Calculated properties

Q: What does TASK give for ScGe2GaSe5 (P3m1)?
A: The density of states within about 0.2 eV of the Fermi level is 0.293 states/eV per atom.

Q: What does DFT-LDA give for Ru4As6BiP (Cm) (remark: doubtful: the gap is so narrow that the bands may be inverted)?
A: The mean electron effective mass is 0.78 m_e.

Q: What does HSE06 hybrid DFT give for In3Zn (Pm-3m) (remark: doubtful: it includes the strain energy of another functional's geometry)?
A: The formation energy is 0.07 eV/atom.

Task: estimate the r2SCAN+D4 result for LaSeO3F (P-1) (-1.5% uniaxial strain along [001]).
Answer: mean electronic relative permittivity 2.797 and long-wavelength refractive index (mean over directions) 1.672